Simulation summary

compound	system	method	remark	result
aniline/Pd(111) (clean surface)	coverage 0.95 per nm², intact	vdW-DF2	the same calculation in r2SCAN+rVV10 missed its lab check	adsorption energy, defined as E(adsorbate/surface) − E(surface) − E(free adsorbate) -0.93 eV
adsorbed Mo(CO)6 on TMS-capped α-cristobalite SiO2(101), 2.4 O-TMS/nm² and 2.4 OH/nm²	coverage 0.61 per nm², intact	CCSD(T)-corrected RPA+rSE//r2SCAN+rVV10	not checked against measurements; one of several forms of this termination	adsorption energy, defined as E(adsorbate/surface) − E(surface) − E(free adsorbate) -0.51 eV
MoO2Cl2 adsorbed on bare Ge(100), with buckled dimers (p(2×2))	coverage 0.78 per nm², intact	RPA@PBEsol//r2SCAN+rVV10	not checked against measurements	adsorption energy, defined as E(adsorbate/surface) − E(surface) − E(free adsorbate) -1.38 eV
acetylacetonate species AlH2(acac) adsorbed on the (0001) face of ruthenium	acac: acetylacetonate	optB88-vdW//rev-vdW-DF2	the same calculation in rev-vdW-DF2 missed its lab check	energy of adsorption (negative = exothermic) -3.33 eV; reaction energy to form it from solid aluminum and gaseous CH4, H2O and H2 0.56 eV
HfCp(NMe2)3 adsorbed on bare rutile SnO2(110)	coverage 0.78 per nm², intact	RPBE-D3//r2SCAN+rVV10	not checked against measurements; partly dissociated, with a bond stretched by over 18%; electrons probably enter the slab's conduction band, so it's sensitive to the cell and method; a lower structure may have been missed; depends on the slab's thickness; at best metastable, as a reacted form is lower in r2SCAN+rVV10	adsorption energy, defined as E(adsorbate/surface) − E(surface) − E(free adsorbate) -2.50 eV
EtSH adsorbed on bare α-Al2O3(0001)	coverage 0.73 per nm², intact	RPBE-D3//r2SCAN+rVV10	not checked against measurements	adsorption energy, defined as E(adsorbate/surface) − E(surface) − E(free adsorbate) -1.34 eV
butanal adsorbed on β-Si3N4(0001) with 6.0 NH2 and 6.0 NH per nm²	coverage 0.67 per nm², intact	ωB97M-V//r2SCAN+rVV10	not checked against measurements; at best metastable, as a reacted form is lower in r2SCAN+rVV10	adsorption energy, defined as E(adsorbate/surface) − E(surface) − E(free adsorbate) -0.54 eV
RuCpEt(CO)2 adsorbed on bare Mo(110)	coverage 0.89 per nm², intact	r2SCAN+rVV10	this method missed its lab check	adsorption energy, defined as E(adsorbate/surface) − E(surface) − E(free adsorbate) -4.31 eV
SiI4 on the Si-terminated (111) surface of C54-phase TiSi2	-	rev-vdW-DF2	this method missed its lab check	energy of adsorption (negative = exothermic) -0.80 eV; formation energy taking HI(g), SiH4(g) and H2(g) as reference states -3.46 eV
SiH3(NiPr2) adsorbed on bare Si(100), with buckled dimers (p(2×2))	coverage 0.85 per nm², intact	rev-vdW-DF2//r2SCAN+rVV10	the same calculation in r2SCAN+rVV10 missed its lab check; at best metastable, as a reacted form is lower in r2SCAN+rVV10	adsorption energy, defined as E(adsorbate/surface) − E(surface) − E(free adsorbate) -1.06 eV
OH adsorbed on hydroxylated monoclinic HfO2(-111), with 2.3 terminal OH, 2.3 bridging OH and 2.3 H2O per nm²	coverage 0.76 per nm², intact	rev-vdW-DF2//r2SCAN+rVV10	not checked against measurements	adsorption energy, defined as E(adsorbate/surface) − E(surface) − E(free adsorbate) -1.54 eV
Si(OEt)4 adsorbed on bare CoSi2(111), ending in a Si-Co-Si trilayer	coverage 0.91 per nm², intact	rev-vdW-DF2	not checked against measurements	adsorption energy, defined as E(adsorbate/surface) − E(surface) − E(free adsorbate) -1.39 eV
surface-bound SiH3Cl on silicon-terminated Mo5Si3(110)	-	optB88-vdW//rev-vdW-DF2	the same calculation in rev-vdW-DF2 missed its lab check	energy of adsorption (negative = exothermic) -1.19 eV; formation energy taking SiH4(g), HCl(g) and H2(g) as reference states -1.98 eV
BH3 adsorbed on the Rh(111) surface precovered with 7.0 × 10^14 Cl atoms/cm²	1.01 nm² cell	rev-vdW-DF2	this method missed its lab check on clean surfaces	energy of adsorption (negative = exothermic) -1.47 eV; E_ads − E_ads(clean surface), positive if weaker 1.22 eV
Hf(NEtMe)4 adsorbed on hydroxylated monoclinic ZrO2(-111), with 4.5 bridging OH per nm²	coverage 0.75 per nm², intact	rev-vdW-DF2//r2SCAN+rVV10	not checked against measurements; at best metastable, as a reacted form is lower in r2SCAN+rVV10; a bond of the surface opens	adsorption energy, defined as E(adsorbate/surface) − E(surface) − E(free adsorbate) -1.56 eV
aminosilane (CH3)3Si-N(CH3)2 on an otherwise adsorbate-free Ni(111) facet	coverage 1.20 per nm², intact	vdW-DF2	the same calculation in r2SCAN+rVV10 missed its lab check	adsorption energy, defined as E(adsorbate/surface) − E(surface) − E(free adsorbate) -0.64 eV
CH3NCO on Cu(111)	-	RPBE//rev-vdW-DF2	the same calculation in rev-vdW-DF2 missed its lab check	energy of adsorption (negative = exothermic) 0.54 eV; ΔEf [CH4(g)/NH3(g)/H2O(g)/H2(g) reference] 4.45 eV
H2 adsorbed on Si/Ti-terminated Ti5Si3(0001)	-	r2SCAN+rVV10//rev-vdW-DF2	the same calculation in rev-vdW-DF2 missed its lab check; run without spin, with rev-vdW-DF2's change with spin added; the program warned about an electronic state	energy of adsorption (negative = exothermic) -0.42 eV
RuO4 adsorbed on a free monolayer of WSe2	coverage 0.66 per nm², intact	RPBE-D3//r2SCAN+rVV10	not checked against measurements; the gap nearly closes, so it's sensitive to the cell and method	adsorption energy, defined as E(adsorbate/surface) − E(surface) − E(free adsorbate) -0.56 eV
BuSH adsorbed on 4H-SiC(0001), with one OH on each top Si atom	coverage 1.02 per nm², intact	r2SCAN+rVV10	not checked against measurements; an idealized termination	adsorption energy, defined as E(adsorbate/surface) − E(surface) − E(free adsorbate) -0.54 eV
fluorinated wz-ZnO(10-10) (11.9 F/nm²) with adsorbed SiH4	coverage 0.75 per nm², intact	RPBE-D3//r2SCAN+rVV10	not checked against measurements; the surface is metastable, as it has a lower form	adsorption energy, defined as E(adsorbate/surface) − E(surface) − E(free adsorbate) -0.26 eV
SiF4 adsorbed on the Ir(211) surface precovered with 16.4 × 10^14 Si atoms/cm²	1.09 nm² cell	r2SCAN+rVV10//rev-vdW-DF2	the same calculation in rev-vdW-DF2 missed its lab check on clean surfaces; the surface itself rearranges; the layer rearranges into a lower form than its reference; the layer is metastable	energy of adsorption (negative = exothermic) -0.48 eV; E_ads − E_ads(clean surface), positive if weaker -0.10 eV
CO adsorbed on the chlorine-terminated Si0.5Ge0.5(100) surface with a (2×1) dimer reconstruction and a single Cl on each dimer atom	coverage 0.82 per nm², intact	RPBE-D3//r2SCAN+rVV10	not checked against measurements; one random arrangement of the alloy	adsorption energy, defined as E(adsorbate/surface) − E(surface) − E(free adsorbate) -0.11 eV
iodine adatom on the (100) face of TiN with both nitrogen and titanium in the terminating layer	-	optB88-vdW//rev-vdW-DF2	the same calculation in rev-vdW-DF2 missed its lab check	energy of adsorption (negative = exothermic) -3.05 eV; energy of formation from HI(g) and H2(g) -1.97 eV
Ni(EtCp)2 adsorbed on Ni/Si-terminated NiSi(111)	-	rev-vdW-DF2	this method missed its lab check	energy of adsorption (negative = exothermic) -2.15 eV; ΔEf (vs. Ni(s), CH4(g), H2(g)) 12.97 eV
AlMe2(OiPr) adsorbed on a free monolayer of MoS2, with one top S in 16 missing	coverage 0.72 per nm², intact	r2SCAN+rVV10	not checked against measurements; counts from the monomer, though the vapour can be largely dimers	adsorption energy, defined as E(adsorbate/surface) − E(surface) − E(free adsorbate) -0.77 eV
cyclo[C(CH2CH3)(SiH3)CHCHCHCH] on Ni-terminated δ-Ni2Si(100) (axes b < a < c)	-	rev-vdW-DF2	this method missed its lab check	energy of adsorption (negative = exothermic) -3.08 eV; formation energy taking CH4(g), SiH4(g) and H2(g) as reference states 4.14 eV
Ta(NtBu)(NEt2)3 adsorbed on bare InP(110)	coverage 0.51 per nm², intact	RPBE-D3//r2SCAN+rVV10	the same calculation in r2SCAN+rVV10 missed its lab check	adsorption energy, defined as E(adsorbate/surface) − E(surface) − E(free adsorbate) -1.17 eV
NF3 adsorbed on bare bixbyite Y2O3(111)	coverage 0.52 per nm², intact	r2SCAN+rVV10	not checked against measurements; at best metastable, as a reacted form is lower in r2SCAN+rVV10	adsorption energy, defined as E(adsorbate/surface) − E(surface) − E(free adsorbate) -0.51 eV
Sn(NMe2)4 adsorbed on bare Pt(111)	coverage 0.94 per nm², intact	r2SCAN+rVV10	this method missed its lab check; partly dissociated, with a bond stretched by over 18%	adsorption energy, defined as E(adsorbate/surface) − E(surface) − E(free adsorbate) -4.56 eV
O2 adsorbed on the bare a-InGaZnO4 surface (a = amorphous)	coverage 0.86 per nm², intact	ωB97M-V//r2SCAN+rVV10	not checked against measurements; one small patch, and a learned potential made the glass	adsorption energy, defined as E(adsorbate/surface) − E(surface) − E(free adsorbate) -0.23 eV